Computed values

| Formula | Symmetry | Theory | Remark | Net moment [μB per atom] | lab value |
|---|---|---|---|---|---|
| orthorhombic LaC₈ | Fmmm | r²SCAN | - | 0.00 | - |
| cubic RbAgTa₂O₆ | Fm3̄m | LDA | - | 0.00 | - |
| orthorhombic Cs₂CuVS₄ | Fddd | r2SCAN+rVV10 | - | 0.00 | - |
| KNaAl2Si2O8 | P1 | r²SCAN | - | 0.00 | - |
| cubic Li₂AuP | F4̄3m | r²SCAN | - | 0.00 | - |
| monoclinic Li₂O₂ | C2/c | r²SCAN | - | 0.00 | - |
| orthorhombic Rb₂SrGeSe₄ | P2₁2₁2 | r²SCAN | - | 0.00 | - |
| rhombohedral HfCl | R3̄m | rev-vdW-DF2 | - | 0.00 | - |
| rhombohedral TlPbF₃ | R3c | HSE06 | - | 0.00 | - |
| tetragonal Ba₃Mg₄Ge₄ | I4/mmm | r²SCAN | - | 0.00 | - |
| triclinic Ge₂P₂S₆ | P1̄ | r2SCAN+rVV10 | - | 0.00 | - |
| hexagonal Hf₂SnB₃ | P6̄m2 | r²SCAN | - | 0.00 | - |
| rhombohedral BaPb₂P₂ | R3m | r²SCAN | - | 0.00 | - |
| CsScV2O7 | R3m | r²SCAN | - | 0.00 | - |
| hexagonal Tl₃(CO₃)F | P6₃/m | r²SCAN | - | 0.00 | - |
| gamma′-Ni₃Al | - | r²SCAN | - | 0.23 | saturation moment per atom = 0.0575 μB (L12) |
| Sr3SnS4 | Fmm2 | r²SCAN | - | 0.00 | - |
| NaTl2 | P6/mmm | r²SCAN | - | 0.00 | - |
| orthorhombic AgCa₂LaS₄ | Cmmm | r²SCAN | - | 0.00 | - |
| hexagonal Ti₃Se₄ | P6₃/m | r²SCAN | - | 0.01 | - |
| tetragonal MgRh₂Al | P4/mmm | r²SCAN | - | 0.00 | - |
| rhombohedral ScZrBeAl₃ | R3̄m | r²SCAN | the magnetic order is undecided | 0.05 | - |
| tetragonal Tl₂HgGeTe₄ | I4̄2m | r2SCAN+rVV10 | - | 0.00 | - |
| hexagonal HfTe | P6̄m2 | rev-vdW-DF2 | - | 0.00 | - |
| rhombohedral ordered Cs₁.₅Na₀.₅O | R3̄m | r2SCAN+rVV10 | - | 0.00 | - |
| monoclinic Ca₃C₂H₂(CN₂) | Cm | r2SCAN+rVV10 | - | 0.00 | - |
| rhombohedral NaBe₄P₃ | R3̄m | r2SCAN+rVV10 | - | 0.00 | - |
| trigonal RbGeSiH | P3m1 | r²SCAN | - | 0.00 | - |
| TiTcH | P4/mmm | r²SCAN | - | 0.00 | - |
| monoclinic Na₄B₂O₅ | C2/c | r²SCAN | - | 0.00 | - |
| 6R-TaS₂ | - | optB86b-vdW | - | 0.00 | - |
| NaSn2N3 | Cmc21 | r2SCAN+rVV10 | - | 0.00 | - |